{"formula": "cubic F6KRb2W", "sg": "Fm-3m", "xc": "r²SCAN+U shifted to the HSE06 gap", "direct absorption coefficient at 589 nm [per μm]": 0.00, "theoretical maximum power conversion efficiency of a 0.5 μm thick solar cell from direct absorption [%]": 0.1}
{"formula": "orthorhombic CaGa3Pt", "sg": "Cmcm", "xc": "DFT (r2SCAN)", "mean atomic volume [Å³ per atom]": 19.0}
{"formula": "C15H10Br2O", "sg": "P-1", "xc": "r²SCAN+rVV10", "CBM effective mass [m_e]": 3.80}
{"formula": "orthorhombic Er2GaNi2", "sg": "Immm", "xc": "DFT (r2SCAN)", "magnitude of the Ga quadrupole coupling constant [MHz]": 23.1, "highest Ga NQR frequency [MHz]": 12.6}